Calculated properties

SrMg2RhZn (P4/mmm)
functional: r²SCAN
4d orbital population per Rh atom (occupied states): 9.1
mean energy of the filled rhodium 4d states measured from the Fermi level: -2.42 eV
3d orbital population per Zn atom (occupied states): 10
mean energy of the filled zinc 3d states measured from the Fermi level: -6.90 eV

Pd4AuGa (Cmmm)
functional: r²SCAN
4p orbital population per Ga atom (occupied states): 2.0
mean energy of the filled gallium 4p states measured from the Fermi level: -4.14 eV

Na3Sc2InO6 (C2/m)
functional: r²SCAN
3d orbital population per Sc atom (occupied states): 1.2
centre of gravity of the occupied Sc 3d states with respect to the top of the valence band: -1.99 eV
5s orbital population per In atom (occupied states): 0.6
centre of gravity of the occupied In 5s states with respect to the top of the valence band: -5.02 eV
5p orbital population per In atom (occupied states): 0.7
centre of gravity of the occupied In 5p states with respect to the top of the valence band: -2.64 eV

La3Ag2Ga4 (C2/m)
functional: r²SCAN
4s orbital population per Ga atom (occupied states): 1.2
mean energy of the filled gallium 4s states measured from the Fermi level: -6.42 eV
4p orbital population per Ga atom (occupied states): 2.2
mean energy of the filled gallium 4p states measured from the Fermi level: -2.20 eV

Sc3Cu3Ge2Si (P-62m)
functional: r²SCAN
4p orbital population per Ge atom (occupied states): 3.5
mean energy of the filled germanium 4p states measured from the Fermi level: -2.99 eV
3p orbital population per Si atom (occupied states): 3.6
mean energy of the filled silicon 3p states measured from the Fermi level: -3.33 eV

Tm(HCO2)3 (R3m)
functional: r²SCAN
2p orbital population per O atom (occupied states): 4.7
centre of gravity of the occupied O 2p states with respect to the top of the valence band: -3.33 eV

La2Ga3Ge2 (C2/m)
functional: r²SCAN
5d orbital population per La atom (occupied states): 2.1
mean energy of the filled lanthanum 5d states measured from the Fermi level: -2.56 eV
4f orbital population per La atom (occupied states): 0.2
mean energy of the filled lanthanum 4f states measured from the Fermi level: -1.59 eV
4s orbital population per Ga atom (occupied states): 1.0
mean energy of the filled gallium 4s states measured from the Fermi level: -6.92 eV

NdMgSi2 (I41/amd)
functional: r²SCAN
5d orbital population per Nd atom (occupied states): 2.4
mean energy of the filled neodymium 5d states measured from the Fermi level: -2.56 eV
3p orbital population per Si atom (occupied states): 3.2
mean energy of the filled silicon 3p states measured from the Fermi level: -3.52 eV

KAg2NbSe4 (Ama2)
functional: r²SCAN+rVV10
3p orbital population per K atom (occupied states): 6.0
centre of gravity of the occupied K 3p states with respect to the top of the valence band: -14.15 eV
4d orbital population per Ag atom (occupied states): 9.7
centre of gravity of the occupied Ag 4d states with respect to the top of the valence band: -3.93 eV
4d orbital population per Nb atom (occupied states): 4.1
centre of gravity of the occupied Nb 4d states with respect to the top of the valence band: -2.90 eV

Sc6Rh7Ga16 (Fm-3m)
functional: r²SCAN
4p orbital population per Ga atom (occupied states): 2.2
mean energy of the filled gallium 4p states measured from the Fermi level: -3.84 eV

Pd3Be (Cmcm)
functional: r²SCAN
4d orbital population per Pd atom (occupied states): 9.3
mean energy of the filled palladium 4d states measured from the Fermi level: -2.70 eV

SrCaZn2Sn2 (P-3m1)
functional: r²SCAN
3d orbital population per Zn atom (occupied states): 10
mean energy of the filled zinc 3d states measured from the Fermi level: -7.94 eV
5s orbital population per Sn atom (occupied states): 1.7
mean energy of the filled tin 5s states measured from the Fermi level: -7.80 eV
5p orbital population per Sn atom (occupied states): 4.3
mean energy of the filled tin 5p states measured from the Fermi level: -2.33 eV